Computed values

At the r2SCAN level, TaNbAsP [Imm2] (under +6.75% shear between [001] and [010]) (remark: doubtful) shows a D(E) averaged from about 0.2 eV below to about 0.2 eV above E_F of 0.099 states/eV per atom.

At the SevenNet-l3i5 (machine-learned potential) level, MnFePt6 [P4/mmm] shows an elastic tensor component C44 of 109.2 GPa.

According to PBEsol, In2GaSb3 [Imm2] (+3.6% uniaxial strain along [100]) (remark: without LO-TO splitting) has a highest-frequency Γ mode without LO–TO splitting of 203 cm^-1.

According to PBE, HfSeTe [P3m1] (+3% axial strain along [1-100] at fixed cross-section) has a D(E) averaged from about 0.2 eV below to about 0.2 eV above E_F of 0.153 states/eV per atom and an average electron speed at the Fermi level of 3.613 10⁵ m/s.

At the GFN1-xTB (tight binding) level, Zr2Se3S [Cm] (+0.5% biaxial strain in the (100) plane) (remark: doubtful: it relaxed to a cell whose proportions differ from the given one's by over 8%) shows a volume of 23.9 Å^3/atom.

At the HSE06@PBE level, an atomically thin sheet of Bi2Se3 shows an EA of 4.81 eV.

According to PBEsol, Pd3Bi2O2 [R-3m] has a formation energy of -0.27 eV atom⁻¹.

According to MACE-MPA-0 (machine-learned potential), Ti3Co3Ge2Si [P-6] ((10-10) plane strained biaxially by +0.75%) has a volume of 13.6 Å^3/atom.